When the protonolysis reaction SiBr$_{4}$(g) + HCl(g) → SiBr$_{3}$Cl(g) + HBr(g) is calculated with transition-state theory with Eckart tunneling on PBE0-D3(BJ)//ωB97X-D3(BJ) (remark: the same calculation in ωB97M-V missed its lab check on rates), the log10 rate constant (cm3 molecule-1 s-1, 100 °C, high-P limit) is -33.7, the log10 rate constant (cm3 molecule-1 s-1, 200 °C, high-P limit) is -29.2, the log10 rate constant (cm3 molecule-1 s-1, 300 °C, high-P limit) is -26.3 and the log10 rate constant (cm3 molecule-1 s-1, 400 °C, high-P limit) is -24.2.
We ran transition-state theory with Eckart tunneling on PBE0-D3(BJ)//ωB97X-D3(BJ) on the gas-phase protolysis ScCp3 + HI → ScCp2I + CpH (remark: the same calculation in ωB97M-V missed its lab check on rates) and found that its log10 rate constant (cm3 molecule-1 s-1, 100 °C, high-P limit) is -13.1, its log10 rate constant (cm3 molecule-1 s-1, 200 °C, high-P limit) is -13.1, its log10 rate constant (cm3 molecule-1 s-1, 300 °C, high-P limit) is -13.1 and its log10 rate constant (cm3 molecule-1 s-1, 400 °C, high-P limit) is -13.1.
We ran transition-state theory with Eckart tunneling on ωB97M-V//ωB97X-D3(BJ) on the gas-phase reaction Hf(MeCp)2(CH3)2 + Si(NH2)4 → Hf(NHSi(NH2)3)(MeCp)2(CH3) + CH4 (second reactant: a molecular model of an amino group; surface modeled: silicon nitride) (remark: not checked against measurements) and found that its log10 rate constant (cm3 molecule-1 s-1, 100 °C, high-P limit) is -25.5, its log10 rate constant (cm3 molecule-1 s-1, 200 °C, high-P limit) is -23.8, its log10 rate constant (cm3 molecule-1 s-1, 300 °C, high-P limit) is -22.6 and its log10 rate constant (cm3 molecule-1 s-1, 400 °C, high-P limit) is -21.8.
When the gas-phase conversion of NbF$_{5}$ to Nb(SiCl$_{3}$)F$_{4}$ via silylation by SiHCl$_{3}$ with release of HF is calculated with transition-state theory with Eckart tunneling on ωB97M-V//ωB97X-D3(BJ) (remark: not checked against measurements), the log10 rate constant (cm3 molecule-1 s-1, 100 °C, high-P limit) is -39.3, the log10 rate constant (cm3 molecule-1 s-1, 200 °C, high-P limit) is -34.2, the log10 rate constant (cm3 molecule-1 s-1, 300 °C, high-P limit) is -30.7 and the log10 rate constant (cm3 molecule-1 s-1, 400 °C, high-P limit) is -28.3.